HfO₂/Ge(001) interface, Hf atom (bonded to 7 O at 1.97 to 2.82 Å and 1 Cl at 3.03 Å; bonded to the added Cl; 2.0 Å into the amorphous HfO2 from the interface) at a Ge dangling bond (backed by three Ge) with added Cl (charge 0; 0.2 Å into the amorphous HfO2 from the interface) in a stack | HSE06 ΔSCF (remark: atoms' shifts narrowly missed their lab check; one small model of the interface; includes a wider rearrangement of the stack; the frozen core made Hf's shifts 21% too large in test molecules) | Hf 4f binding energy shift relative to the average inside the defect-free amorphous HfO₂ 0.61 eV
hafnon (hafnium silicate), substitutional Bi on the Hf site, charge -1, atom: Hf with 8 O at 2.09 to 2.36 Å, 3.6 Å from the defect | HSE06 ΔSCF on r2SCAN geometries (remark: such values missed their lab check, which had only other elements; the frozen core may make Hf's shifts 10 to 20% too large) | ΔBE(Hf 4f) vs. defect-free bulk -0.36 eV